Relaxed structures from a DFT study of the aqueous oxidation of the Si-Si bond of SiHF-Si on an edge of a ten-atom cage cut from silicon and capped with H, as on a (100) face (a cluster model of silicon) by peracetic acid with HF; 3 further explicit waters, its parts already together

They can include metastable forms and fragments. Learned potentials proposed many of the starting structures.

The reactants' complex (2 C, 2 F, 26 H, 6 O and 10 Si atoms, singlet), relaxed in B3LYP-D4 in a continuum of water:
46
pbc="F F F"
F 3.1 2.754 -0.878
Si 2.099 1.586 -0.254
Si 0.107 2.735 0.226
Si -0.261 4.071 -1.674
Si -0.484 2.708 -3.577
Si -2.31 1.26 -3.287
Si -1.963 -0.071 -1.384
Si -1.79 1.376 0.453
Si -0.029 -1.352 -1.726
Si 1.821 0.059 -2.016
Si 1.444 1.405 -3.906
O 0.728 -0.559 1.368
O 0.882 0.169 2.587
C 0.138 -0.32 3.602
C 0.227 0.581 4.794
O -0.522 -1.336 3.527
F 1.425 -4.46 1.314
O -2.611 -3.734 0.19
O -0.682 -3.673 2.083
O 2.782 -2.136 1.265
H 2.859 1.086 0.914
H 0.286 3.602 1.426
H 0.867 5.024 -1.868
H -1.506 4.871 -1.5
H -0.712 3.566 -4.776
H -3.564 2.049 -3.127
H -2.462 0.399 -4.493
H -3.136 -0.976 -1.193
H -2.974 2.282 0.421
H -1.831 0.649 1.745
H -0.206 -2.14 -2.979
H 0.198 -2.315 -0.62
H 3.067 -0.74 -2.203
H 1.255 0.551 -5.112
H 2.621 2.284 -4.15
H 2.39 -3.04 1.296
H 1.073 1.275 4.721
H -0.71 1.158 4.845
H 0.305 -0.034 5.701
H -0.6 -2.768 2.462
H -2.264 -3.96 -0.687
H -3.078 -2.894 0.055
H 0.482 -4.108 1.638
H -1.369 -3.634 1.366
H 3.359 -2.078 2.042
H 1.545 -1.166 1.37

The products' complex (2 C, 2 F, 26 H, 6 O and 10 Si atoms, singlet), relaxed in B3LYP-D4 in a continuum of water:
46
pbc="F F F"
F 1.269 0.561 -2.85
Si 1.562 0.867 -1.262
Si 3.328 -0.513 -0.594
Si 3.365 -0.636 1.752
Si 1.634 -1.951 2.642
Si 1.564 -4.041 1.575
Si 1.168 -3.739 -0.719
Si 3.021 -2.608 -1.611
Si -0.86 -2.594 -1.031
Si -0.938 -0.555 0.141
Si -0.467 -0.931 2.411
O 0.196 0.502 -0.466
O -1.098 3.466 -0.26
C -0.802 3.159 0.895
C 0.569 3.344 1.477
O -1.662 2.633 1.742
F -4.682 1.549 -1.375
O -1.459 0.507 -3.694
O -4.171 2.322 1.145
O -2.656 2.416 -2.236
H 1.789 2.323 -1.2
H 4.593 0.106 -1.085
H 3.298 0.743 2.311
H 4.668 -1.232 2.16
H 1.917 -2.144 4.095
H 0.483 -4.867 2.179
H 2.856 -4.759 1.763
H 1.069 -5.068 -1.389
H 2.87 -2.415 -3.079
H 4.233 -3.44 -1.376
H -1.104 -2.365 -2.484
H -1.961 -3.451 -0.506
H -2.267 0.078 -0.041
H -0.512 0.33 3.196
H -1.504 -1.857 2.947
H -4.414 2.025 0.238
H 1.236 3.824 0.753
H 0.502 3.949 2.394
H 0.973 2.36 1.764
H -2.605 2.538 1.377
H -1.82 -0.373 -3.501
H -0.507 0.43 -3.506
H -2.097 2.73 -1.483
H -4.665 3.145 1.285
H -3.761 1.926 -1.777
H -2.153 1.706 -2.721

An intermediate (2 C, 2 F, 26 H, 6 O and 10 Si atoms, singlet), relaxed in B3LYP-D4 in a continuum of water:
46
pbc="F F F"
F 1.128 1.618 1.666
Si 0.431 0.124 0.95
Si -1.762 0.471 1.72
Si -2.068 2.783 1.963
Si -1.683 3.847 -0.094
Si -3.303 3.055 -1.598
Si -3.036 0.742 -1.898
Si -3.319 -0.34 0.166
Si -0.887 0.368 -2.763
Si 0.735 1.058 -1.211
Si 0.44 3.377 -0.987
O 0.11 -1.504 0.015
O -0.29 -2.562 0.923
C 0.714 -3.309 1.399
C 0.199 -4.377 2.316
O 1.891 -3.148 1.121
F 3.585 -1.76 -2.091
O 3.766 0.96 1.255
O 3.787 -1.452 0.429
O 1.422 -2.714 -1.992
H 1.315 -0.643 1.861
H -1.998 -0.194 3.038
H -3.464 3.096 2.389
H -1.16 3.328 3.01
H -1.844 5.324 0.062
H -3.17 3.747 -2.912
H -4.668 3.348 -1.074
H -4.058 0.248 -2.87
H -4.709 -0.085 0.644
H -3.178 -1.812 -0.01
H -0.744 1.16 -4.019
H -0.738 -1.066 -3.137
H 2.094 0.798 -1.771
H 0.511 4.028 -2.329
H 1.505 3.993 -0.149
H 3.782 -1.478 -0.579
H 0.613 -4.191 3.319
H 0.578 -5.348 1.965
H -0.896 -4.39 2.362
H 3.74 -0.472 0.771
H 2.886 1.315 1.512
H 4.324 1.046 2.044
H 0.919 -2.263 -1.255
H 2.991 -1.986 0.728
H 2.595 -2.182 -2.085
H 0.913 -2.557 -2.804
